With HSE, we obtain for an O vacancy with one H 2.3 Å away (charge 0; as H on metal; the missing O was bonded to 1 Ga and 2 Zn; the metals nearest to the vacant site are Ga at 1.6 Å, Zn at 2.0 Å, Zn at 2.7 Å, Ga at 3.0 Å and Ga at 3.7 Å) in low-density a-InGaZnO4 model with ρ = 5.53 g·cm⁻³ (remark: not checked against measurements; a learned potential made the glass; the structure isn't a minimum in HSE06; it may ionize in a larger cell) an Eq − ½(E_(q−1) + E_(q+1)) (> 0: charge state q never stable) of 1.21 eV.